Calculated properties

With SevenNet-0 (machine-learned potential), we obtain for the Hf-Ta-Ir compound HfTa5Ir10 in #10 a polycrystalline shear wave velocity of 1.160 km/s and an elastic Debye temperature θ_D of 156.7 K.
With DFT-PBEsol, we obtain for La2AlGaO6 (lanthanum aluminum gallium oxide) in #14 a polycrystalline shear wave velocity of 3.471 km/s and an elastic Debye temperature θ_D of 515.4 K.
With MACE-MPA-0+D3(BJ) (machine-learned potential), we obtain for Cs2Na4CuAgO4 in Cmmm a polycrystalline shear wave velocity of 1.240 km/s and an elastic Debye temperature θ_D of 159.1 K.
Calculations on the Ir-Rh-Co compound IrRh2Co5 in #20 with PET-OMat-S (machine-learned potential) yield a polycrystalline shear wave velocity of 2.941 km/s and an elastic Debye temperature θ_D of 416.2 K.
With MACE-MPA-0 (machine-learned potential), we obtain for Au2Rh2Ge2Se5S3 in #8 a polycrystalline shear wave velocity of 1.898 km/s and an elastic Debye temperature θ_D of 230.6 K.
Calculations on the Sc-Nb-Pt-Sn compound ScNbPt2Sn2 in #31 with DFT-PBEsol yield a polycrystalline shear wave velocity of 2.489 km/s and an elastic Debye temperature θ_D of 302.9 K.
Calculations on Ta4V4Ga3Ge in P2/m with PET-OMat-S (machine-learned potential) yield a polycrystalline shear wave velocity of 2.860 km/s and an elastic Debye temperature θ_D of 381.9 K.
Calculations on Ba4Sn3SiGe4 in P1 with PET-OMat-S (machine-learned potential) yield a polycrystalline shear wave velocity of 1.925 km/s and an elastic Debye temperature θ_D of 202.2 K.
With EAM (force field), we obtain for the Co-Pt-Cu compound Co3PtCu5 in #42 a polycrystalline shear wave velocity of 2.313 km/s and an elastic Debye temperature θ_D of 341.6 K.
With SOGGA, we obtain for Sb2Te2SeS in #2 a polycrystalline shear wave velocity of 1.401 km/s and an elastic Debye temperature θ_D of 153.9 K.
Calculations on Sr6AlInO2 in Fm-3m with DFT-r2SCAN yield a polycrystalline shear wave velocity of 2.269 km/s and an elastic Debye temperature θ_D of 248.2 K.
Calculations on YAgS2 (yttrium silver sulfide) in #10 with DFT-PBEsol yield a polycrystalline shear wave velocity of 2.176 km/s and an elastic Debye temperature θ_D of 258.2 K.
With DFT-r2SCAN, we obtain for FeNbGe2 in P4/nmm a polycrystalline shear wave velocity of 3.286 km/s and an elastic Debye temperature θ_D of 438.4 K.
Calculations on the Sc-Ru-Cu-Au compound Sc6Ru4CuAu in #139 with SevenNet-0 (machine-learned potential) yield a polycrystalline shear wave velocity of 2.001 km/s and an elastic Debye temperature θ_D of 260.2 K.
Calculations on Ag2Zn4AlGaO8 in #38 with MACE-MPA-0 (machine-learned potential) yield a polycrystalline shear wave velocity of 2.346 km/s and an elastic Debye temperature θ_D of 335.7 K.
Calculations on Al6P5Sb in #5 with DFT-PBEsol yield a polycrystalline shear wave velocity of 3.881 km/s and an elastic Debye temperature θ_D of 461.3 K.